DFT results

L21 HfPd2Sn (110) surface, slab thickness = 11.5 Å / OFR2 / work function 4.3 eV
cubic aluminium (001) surface (P4_132), slab thickness = 10.4 Å / r²SCAN / work function 4.1 eV [experimental value: Al (fcc, Fm-3m): work function = 4.41 eV ((001) face)]
Pd4Au5, slab model of the (001) surface, parent-cubic {100} orientation, thickness of about 12 Å, with replacement of the outermost gold by copper / PBEsol / work function 5.0 eV
tetragonal YAuCuSi2 (100) surface (I-4m2), slab thickness = 8.1 Å / HSEsol / work function 4.1 eV
tetragonal iridium(IV) oxide (100) surface (P4_2/mnm), slab thickness = 11.2 Å / LDA / work function 6.4 eV
tetragonal Sr2TcO4 (001) surface (I4/mmm), slab thickness = 6.4 Å / r²SCAN / work function 1.9 eV
cubic ThAu2In (110) surface (Fm-3m), slab thickness = 7.5 Å / r2SCAN+SOC / work function 3.7 eV
hexagonal ZrNi2Si (10-10) surface (P6_3/mmc), slab thickness = 6.8 Å / r2SCAN+rVV10 / work function 3.8 eV
monoclinic ZrTi5C6 (010) surface (C2/m), slab thickness = 13.9 Å / LDA / work function 4.2 eV
cubic ScHfIrCu (110) surface (F-43m), slab thickness = 6.8 Å / vdW-DF3-opt2 / work function 4.0 eV
rhombohedral Ca4Au2Ge (10-11) surface (R-3m), slab thickness = 8.6 Å / r²SCAN / work function 2.6 eV
tetragonal LaSnO (100) surface (P4/nmm), slab thickness = 6.1 Å / PBEsol / work function 2.7 eV
cubic Y2ZnAl (110) surface (Fm-3m), slab thickness = 7.5 Å / vdW-DF-C09 / work function 3.2 eV
V5MnRu4 (P4/mmm), (101) surface, 11.5 Å film / BEEF-vdW / work function 4.2 eV
AgAuPdSn (F-43m), (110) surface, 18.4 Å film / rev-vdW-DF2 / work function 4.8 eV
tetragonal Fe5Al4Si (101) surface (P4/mmm), slab thickness = 11.0 Å / rMS-RPBEl / work function 3.9 eV
Ba2PtAuAl4, (010) film, about 8 Å thick (on the ordered crystal's own axes), with Ga for the outermost Al / r²SCAN / work function 3.7 eV
tetragonal PtHg (110) surface (P4/mmm), slab thickness = 4.2 Å / HSE06 / work function 4.9 eV
orthorhombic Pd6Al5 (001) surface (Immm), slab thickness = 6.4 Å / r²SCAN / work function 4.8 eV
orthorhombic IrNi5Zn6 (010) surface (Cmmm), slab thickness = 12.2 Å / HSE06 / work function 4.5 eV
YbIr, slab model of the (110) surface, ≈12-Å-thick layer / r2SCAN+SOC / work function 3.5 eV
tetragonal Pd8Au (100) surface (I4/mmm), slab thickness = 4.1 Å / HSEsol / work function 4.6 eV
monoclinic Au3Ag8 (100) surface (C2/m), slab thickness = 8.7 Å / HISS / work function 4.1 eV
Ru4Ni3, slab model of the (100) surface, film thickness ~8 Å, {221}-oriented with respect to the parent cubic axes / HISS / work function 4.6 eV